Computed values

Ir2VGa [#225] / DFT (r2SCAN) / G: 61.7 GPa
CuAlS2 [#160] / DFT (r2SCAN) / G: 22.2 GPa / Young's modulus E: 62 GPa